Computed values

formula; space group; case; functional; remark; result
a stack of MoSe2, WSe2 and MoSe2 (bottom to top) in AbA CaC AbA stacking; -; sites lettered from the bottom, anions in capitals, strained to a common lattice; LDA; not checked against measurements; "valence band maximum with respect to the top-surface vacuum level -5.217 eV; CBM vs. vacuum (top surface) -4.218 eV"
AlH2(C5H7O2) at the Al/Sc-terminated Al3Sc (111) surface; -; acac: acetylacetonate; rev-vdW-DF2; -; "largest C-C bond length inside the adsorbate 1.51 Å; longest intra-adsorbate Al-O bond length 1.84 Å; longest intra-adsorbate C-O bond length 1.46 Å; longest intra-adsorbate Al-H bond length 1.63 Å"
supported Au_5 cluster on bare TiC(100); -; lowest-energy geometry found, no chemical reaction with the support; PBEsol; the same calculation in r2SCAN+rVV10 missed its lab check; "Eb = [n E_adatom/slab − E_cluster/slab − (n − 1) E_slab]/n 0.73 eV; energy to remove one atom from the cluster as an isolated adatom 0.99 eV; formation energy per atom relative to the bulk metal 0.56 eV; cohesive energy per atom of the adsorbed cluster, including its bonding to the surface, vs. free atoms (positive = bound) 3.17 eV; ΔE of fission into supported clusters of size 3 and 2 1.03 eV"
gas-phase dissociation SiCpCl3⁻ → SiCpCl2 + Cl⁻; -; -; ωB97M-V//ωB97X-D3(BJ); not checked against measurements; ΔE of dissociation at 0 K 1.64 eV
Al(N(CH3)2)(Me-amd)* → Al(N(CH3)2)* + Me-amd* on the Al/Rh-terminated RhAl(110) surface; -; Me-amd: N,N'-dimethylacetamidinate; RPBE//rev-vdW-DF2; this method puts whole depositions too far uphill; ΔE of reaction with adsorbates at infinite separation 0.52 eV
Al(CH3CH(CH2)CH3)3 adsorbed on Al-terminated θ-CuAl2(001) precovered with 1.6 acac per nm²; -; 1.83 nm² cell, acac: acetylacetonate; RPBE//rev-vdW-DF2; "the same calculation in rev-vdW-DF2 missed its lab check on clean surfaces; an adsorbed state may be short-lived"; change in adsorption energy relative to the clean surface (positive = weaker binding) 1.43 eV
gas-phase dissociation MoMe5⁻ → MoMe4 + CH3⁻; -; -; ωB97M-V//ωB97X-D3(BJ); not checked against measurements; ΔE of dissociation at 0 K 2.46 eV
wurtzite GaN with 8.33% Y on the cation sublattice; -; (0001) film, -2% biaxial strain, one Ga44Y4N48 SQS; r2SCAN; not checked against measurements; c-axis longitudinal speed of sound under open-circuit conditions 7.77 km s⁻¹
monoclinic gallium oxide (Ga2O3); C2/m, no. 12; β-Ga2O3 type, a > c > b, monoclinic angle 104°, pure shear stress on the (100) plane in the [011] direction; r2SCAN; -; "strain energy at 21% shear strain 126.9 meV/atom; strain energy at 21.9% shear strain 137.6 meV/atom; strain energy at 22.3% shear strain 142.9 meV/atom"
reaction MoCp2Cl2* + Al(CH3)3* → MoCp2Cl* + Al(CH3)3Cl* on Mo(110); -; -; harmonic transition-state theory on rev-vdW-DF2; "this method missed its lab check on barriers; a pose with a barely broken bond is lower; the barrier may be far too high, as the path may not begin at the reactant's lowest pose; DFT didn't follow the whole path"; base-10 logarithm of the per-site reverse rate constant in s⁻¹ at 300 °C and unit coverages -17.1
Cu(111) (clean surface); -; "surface Cu atom (bonded to H and 9 Cu, and to Si of the adsorbate; 0.1 Å above the adsorbate-free surface's top heavy atom; one of 2 alike) beside intact adsorbed SiH4, coverage 1.14 × 10¹⁴ cm⁻²"; r²SCAN ΔSCF on r²SCAN+rVV10 geometries; its lab check passed, but had no case like this; "Cu 2p3/2 core-electron binding energy (CEBE) from EF on a scale anchored to one measured line 933.34 eV; ΔBE(Cu 2p3/2) vs. the substrate peak 0.53 eV; initial-state Cu 2p3/2 chemical shift referenced to the substrate signal 0.76 eV; final-state contribution to the Cu 2p3/2 core-level shift relative to the substrate peak -0.23 eV"
RuF5(g) + 5/2 H2O(g) → Ru(s) + 5/4 O2(g) + 5 HF(g); -; -; ωB97M-V with measured sublimation enthalpies; this method missed its lab check; ΔHr at 298 K 0.36 eV
gaseous Nb(NH2)4⁻; -; triplet, anion of: tetraamidoniobium; ωB97X-D3(BJ); "a ground state's spin is unsure; the ion is at best metastable"; vibrational zero-point energy 2.636 eV
a-Si3N4 with 4.3 NH2 sites and 4.3 NH sites per nm² of surface; -; "C atom (in CO; bonded to O, and to N and Si of the surface) of reacted CO (inserted into a surface Si-N bond), coverage 0.86 × 10¹⁴ cm⁻²"; HSE06 ΔSCF on r²SCAN+rVV10 geometries; "not checked against measurements; one small patch, and a learned potential made the glass; the surface is metastable, as it has a lower form; other products may be lower; less sure, as electrons probably drifted into a level that the hole pulls down"; C 1s core-electron binding energy shift (ΔCEBE) relative to C bound to O in an isolated CO molecule -5.72 eV
amorphous Al2O3 with 7.2 F per nm²; -; reaction Al(hfac)* + 2 F* → Al vacancy + AlF2(hfac)(g) at a top Al atom (originally bonded to 2 O and 2 F), 1.11 nm² cell; rev-vdW-DF2//r²SCAN+rVV10; "not checked against measurements; one patch of a glass that a learned potential made; the surface is metastable, as it has a lower form"; energy change on desorption of the etch product 2.41 eV
crystalline MnCl2; R-3m; etch reaction MnCl2(s) + CO(g) → MnCl2(CO)(g); HSE06-D3(BJ)//r²SCAN+rVV10; only r2SCAN+rVV10 has a lab check's verdict; energy change of the overall reaction per etched atom 2.07 eV